ScCu4Cd in F-43m, +1.2% biaxial strain in the (110) plane
functional: PBEsol
lowest zone-center optical phonon frequency (negative if imaginary): 108.3 cm-1

Cu2MoBr6 in R-3, +2.4% biaxial strain in the (0001) plane
functional: rVV10
lowest zone-center optical phonon frequency (negative if imaginary): 44.52 cm-1